Calculated properties

Formula; Space group; System; Method; Result
HfZr2Ru3; P4/mmm; -4.5% uniaxial strain along [001], other dimensions held; DFT-r2SCAN; lowest optical phonon at the zone centre (negative if imaginary) 83.11 cm⁻¹
CdZn2Se2Te; P3m1; -; PET-OMAD-S (machine-learned potential); volume 26.0 Å³ per atom
TiSe2Cl2; P-1; -; HLE17; hole mass (harmonic mean over directions) 2.354 m_e
Co4NiAu; P4/mmm; -; MACE-MPA-0 (machine-learned potential); lowest optical phonon at the zone centre (negative if imaginary) 66.56 cm⁻¹